First-principles data

| Compound | Case | Method | Remark | Segregation energy from an interstitial site in bulk Si (negative if bound) [eV] |
|---|---|---|---|---|
| interstitial Cu at the Σ13 (510)[001] symmetric tilt grain boundary in diamond-cubic Si | most stable interstitial site, charge 0, one solute atom per 1.51 nm² | DFT (r2SCAN) | not checked against measurements | -0.53 |